Simulation summary

* Ba2Au (I4/mmm), neutral Au vacancy, 27-atom cell: HSE06 density of electronic states g(E) within roughly 0.4 eV on either side of the Fermi level 0.839 states/eV per atom
* BaAuAl6 (P4/mmm), Sn dopant on an Al site (5-fold site), 1 in 24: r²SCAN+SOC density of electronic states g(E) within roughly 0.4 eV on either side of the Fermi level 0.239 states/eV per atom